Compound & Space group & System & Functional & Remark & Result \\
\hline
corundum (Al$_2$O$_3$) & - & C-on-O substitution complexed with an O monovacancy, μ$_{tot}$(q = +3) = 1 μB, μ$_{tot}$(q = +2) = 0 μB & hybrid DFT (HSE06) & it has rearranged away from the named sites; one charge is never the lowest (negative U) & transition level above valence band (+3/+2) 2.16 eV; transition level below conduction band (+3/+2) 5.95 eV \\
Si$_{0.5}$Ge$_{0.5}$(100) with each dimer bearing OH at its Si end and H at its Ge end, on alternating sides from dimer to dimer along the row & - & band of the antisymmetric C-H stretch of CH3 bonded to Si (6 modes per cell) at the reacting site after the step O-H* + SiMe3(NMe2) → O-SiMe3* + HNMe2, slab model with a cell area of 1.2 nm² & DFT (PBEsol) & one random arrangement of the alloy; the product may have lower forms & mean length of the stretching bonds 1.104 Å \\
NbH3Cp2 adsorbed on Si-terminated NbSi2(10-12) precovered with 4.9 I per nm² & - & periodic surface cell of 2.05 square nanometres & r²SCAN+rVV10//rev-vdW-DF2 & the same calculation in rev-vdW-DF2 missed its lab check on clean surfaces; the surface itself rearranges; the clean surface was searched harder than the layer & change in adsorption energy from the clean surface (positive if weaker) 0.45 eV \\
Mo(110)-(2×1) with 0.5 ML of O in threefold hollow sites & - & surface Mo atom (bonded to H, 2 O and 10 Mo; 1.1 Å below the adsorbate-free surface's top heavy atom) beside reacted SiH2(NHtBu)2 (split into C8H21N2Si (on O) and H (on Mo)), surface concentration Γ = 0.55 nm⁻² & RPBE ΔSCF on r²SCAN+rVV10 geometries & its lab check passed, but had no case like this; other products may be lower & core-level Mo 3d5/2 binding energy (from the Fermi level, calibrated to one measured line) 228.22 eV; core-level Mo 3d5/2 binding-energy shift (relative to the substrate's own line) 0.33 eV \\
bilayer of H-MoSTe (S-Mo-Te from the bottom) in AbA BcB stacking & - & bottom-up stacking notation, uppercase anions & rev-vdW-DF2 & not checked against measurements; rough, as the gap is nearly or fully closed & valence band maximum relative to the vacuum above -3.574 eV; conduction band minimum relative to the vacuum above -3.528 eV \\
amorphous In-Zn-O with In:Zn = 1:1 & - & O atom (bonded to 4 In; 3.34 Å from the defect) at an O vacancy with one H 2.3 Å away (charge -1; as H on metal; the missing O was bonded to 1 In and 3 Zn; the metals nearest to the vacant site are In at 1.5 Å, Zn at 1.7 Å, Zn at 1.9 Å, Zn at 2.4 Å and Zn at 3.4 Å) & DFT (r2SCAN) & not checked against measurements; a learned potential made the glass; it may ionize in a larger cell; metals trap two of the electrons, and in HSE06 such forms are almost never as stable as charge +1; without the cell's charged background, about 0.2 eV higher per unit of positive charge; with the core hole its sign may differ & initial-state O 1s binding-energy shift (relative to its element's mean in the defect-free film) -0.14 eV; initial-state O 1s binding-energy shift (relative to the same atom without the defect) 0.02 eV \\
CuAu-I GaAlAs$_2$ & - & vanadium-on-Al substitution, chemically ordered alloy & hybrid DFT (HSE06) & - & distance from the V atom to its nearest neighbour, As (charge -1) 2.50 Å; displacement of the V atom from the lattice site (charge -1) 0.14 Å \\
monoclinic (P21/c) HfO2 with Y on 12.5% of the cation sites and compensating vacancies on 3.12% of the O sites & - & clamped to the polar phase's (001) plane at +2% biaxial strain, in its own lowest orientation, one quasi-random Hf28Y4O62 cell & DFT-LDA & not checked against measurements & energy relative to the polar Pca21 film -53.1 meV per formula unit \\
monoclinic HfO$_2$ & - & N-on-O substitution complexed with an O monovacancy, 4-fold Hf-coordinated O site (mean distance 2.20 Å) and 3-fold Hf-coordinated O site (mean distance 2.08 Å), total magnetic moment 1 μB for q = +2 and 0 μB for q = +1, metastable configuration for q = +2 & HISS & one charge is never the lowest (negative U); such values missed their lab check & emission width at 0 K (electron capture at charge +2) 0.54 eV \\
the reaction Rh(CH2CHCH2)3(g) + 9/4 chd(g) → Rh(s) + 15/4 C6H6(g) + 21/4 H2(g) & - & chd: 1,3-cyclohexadiene & rev-vdW-DF2 & this method missed its lab check, putting depositions too far uphill & electronic reaction energy -1.32 eV; reaction free energy with each gas at 1 bar (200 °C) -5.50 eV; reaction free energy with each gas at 1 bar (300 °C) -6.16 eV; reaction free energy with each gas at 1 bar (400 °C) -6.84 eV \\
bare tetragonal W2N(001), of the β-Mo2N type & - & etch step *NH + HF(g) → F (on 1 W) + *NH-H (HF splitting its H-F bond; once the site has reacted with 1 HF), in-plane supercell area: 1.46 nm2 & r²SCAN+rVV10 & the saddle covers only a later part of the step; the surface is metastable, as it has a lower form & N-H distance at the transition state (a bond that the reaction forms) 2.15 Å; F-H distance at the transition state (a bond that the reaction breaks) 0.96 Å; lower bound on the transition state's imaginary frequency 522 cm-1 \\
osmium-doped 2H-MoTe$_2$ (P63/mmc) at a doping level of 5.4×10²⁰ atoms/cm³ (4.17% Mo-site substitution) & - & bulk layered crystal, periodic array of neutral dopants, at the undoped r2SCAN+rVV10 lattice, site symmetry mm2 & r²SCAN+rVV10 & not checked against measurements & mean nearest-neighbor distance of Os 2.677 Å; shortest nearest-neighbor distance of Os 2.603 Å; longest nearest-neighbor distance of Os 2.714 Å; displacement of Os from the lattice site 0.36 Å; mean nearest-neighbor distance of the replaced atom in the undoped host 2.722 Å; mean linear lattice strain if the cell were freed 0.035 % \\
the gas-phase dissociation La(NH2)(NEtMe)2⁺ → La(NEtMe)2 + NH2⁺ & - & - & ωB97M-V//ωB97X-D3(BJ) & not checked against measurements & dissociation energy at 0 K 8.75 eV \\
amorphous In-Zn oxide (In:Zn = 5:1) & - & O atom (bonded to 3 In; 2.83 Å from the defect) at interstitial H (charge -1; as a hydroxyl; nearest metals Zn at 2.5 Å, Zn at 2.7 Å, In at 2.8 Å, In at 2.8 Å and In at 2.9 Å) & DFT (r2SCAN) & such values missed their lab check; a learned potential made the glass; it may ionize in a larger cell; metals trap two of the electrons, and in HSE06 such forms are almost never as stable as charge +1 & quadrupole coupling C_Q of ¹⁷O 4.88 MHz; field-gradient asymmetry η 0.13 \\
wurtzite AlN & #186 & Li-on-Al substitution complexed with a Sc-on-Al substitution, charge -1, spin 1/2, about Cs symmetry, nucleus: Al with 4 N at 1.85 to 1.91 Å, 1.85 Å from the atom with the most spin, mean of 2 alike & DD-PBE0 on HSE06 geometries & - & quadrupole coupling eQVzz/h of ²⁷Al 5.21 MHz; net spin on the atom (in its Voronoi cell) -0.002 electrons \\
argutite (GeO$_2$) & - & Sb-on-Ge substitution complexed with a Ge monovacancy, charge -2, spin 1/2, about C1 symmetry, nucleus: Ge with 6 O at 1.74 to 1.96 Å, 1.91 Å from the atom with the most spin & PBEsol on HSE06 geometries & - & quadrupole coupling eQVzz/h of ⁷³Ge 30.2 MHz; net spin on the atom (in its Voronoi cell) -0.006 electrons \\
amorphous In-Ga-Zn oxide (In:Ga:Zn = 1:3:2) & - & Zn atom (bonded to 5 O; 3.77 Å from the defect) at an O vacancy (charge +2; the missing O was bonded to 2 In, 1 Ga and 1 Zn; nearest metals Zn at 2.2 Å, In at 2.3 Å, In at 2.3 Å, Ga at 2.9 Å and Ga at 3.2 Å) & DFT (r2SCAN) & not checked against measurements; a learned potential made the glass; without the cell's charged background, about 0.2 eV higher per unit of positive charge; with the core hole its sign may differ & initial-state Zn 1s binding-energy shift (relative to its element's mean in the defect-free film) 0.28 eV; initial-state Zn 1s binding-energy shift (relative to the same atom without the defect) 0.14 eV \\
SF$_6$ on bare hex-La$_2$O$_3$(0001) & - & undissociated, 0.83 molecules/nm² & r²SCAN+rVV10 & at best metastable, as a reacted form is lower in r2SCAN+rVV10 & deformation energy of the surface 0.00 eV; deformation energy of the adsorbate 0.00 eV; interaction energy of the deformed adsorbate and surface -0.31 eV; nonlocal dispersion term of the adsorption energy -0.21 eV \\
antipolar orthorhombic (Pbca) Hf0.5Zr0.5O2 with Ga on 12.5% of the cation sites and compensating vacancies on 3.12% of the O sites & - & clamped to the polar phase's (001) plane at 0% biaxial strain, in its own lowest orientation, one quasi-random Hf14Zr14Ga4O62 cell & DFT (PBEsol) & not checked against measurements & shortest edge of the pseudocubic cell 5.013 Å; middle edge of the pseudocubic cell 5.020 Å; longest edge of the pseudocubic cell 5.244 Å \\
cubic ZnTe & - & H interstitial, charge state -1, free-carrier scattering neglected & r²SCAN + T-matrix and Boltzmann transport & this method missed its lab check on dopants that give free carriers; the defect's scattering is probably a little low; rough, as an atom is too loosely held to be harmonic & lattice thermal conductivity at 300 K (1e17 defects/cm³) 17.9 W/(m K); lattice thermal conductivity at 300 K (1e18 defects/cm³) 16.8 W/(m K); lattice thermal conductivity at 300 K (1e19 defects/cm³) 13.3 W/(m K); lattice thermal conductivity at 300 K (1e20 defects/cm³) 7.12 W/(m K); lattice thermal conductivity at 300 K (1e21 defects/cm³) 2.48 W/(m K) \\
solid Cr(C13H19)2 (C13H19 has SMILES C=C(C)[CH-]C1=CCC2CC1C2(C)C) & - & molecular crystal, P212121, Z = 8 (primitive cell) & r²SCAN+rVV10//rev-vdW-DF2 & the same calculation in rev-vdW-DF2 missed its lab check on differences between like compounds & static sublimation energy (no vibrations) 137.4 kJ/mol; sublimation enthalpy at 298 K (estimated as the static energy minus 2RT) 132.4 kJ/mol \\
cubic Sc$_2$O$_3$ & - & N-on-O substitution complexed with a Sc monovacancy, defect charge +1, C1 point symmetry & RPBE at r²SCAN's lattice & - & mean distance from N to 2 O neighbours (for the defect's N) 1.379 Å \\
YAl3N4 & Cm & interstitial Ru, an ordered alloy & r²SCAN with HSE06 band edges & a lower state may be missing; the guest may have taken a host atom's site; such peaks were too low in GaN & emission peak if radiative (electron capture at charge +2) 1.05 eV \\
the aqueous cleavage of the Si-B bond of SiF3-BH3⁻ (a cluster model of boron-doped silicon) by F⁻ & - & 3 further explicit waters, etchant at 1 mol/L, associative path & LC-ωPBE-D3(BJ)/SMD//B3LYP-D4 & this method missed its lab check; continuum solvation is poor at so high a charge & Gibbs energy barrier at 25 °C (largest rise from the reactants or any minimum reached first) 136.7 kJ/mol; log10 of the Eyring rate per bond in s⁻¹ (25 °C, 1 mol/L of etchant) -11.2 \\